formula	case	theory	remark	result
molecular O$_2$ trapped interstitially in an amorphous In/Ga/Zn oxide, In:Ga:Zn = 5:1:6	at a site beside a void where it rests at charge 0 as a triplet O2 molecule, with O bonded to no metal, and O bonded to no metal	HSE06 (relaxed in HSE06)	a learned potential made the glass; not checked against measurements, and a related check on crystals missed; one site in one model	charge-state transition level (0/2−) under the CBM 0.24 eV; charge-state transition level (0/−) under the CBM 0.70 eV; charge-state transition level (−/2−) under the CBM -0.23 eV
F on O's site in amorphous Ga-Zn oxide (Ga:Zn = 1:5)	at an O site originally bonded to Zn at 1.82 Å, Zn at 2.05 Å, Zn at 2.12 Å, Zn at 2.18 Å	HSE06	a learned potential made the glass; not checked against measurements; one site in one model	charge-state transition level (+/−) under the CBM -0.16 eV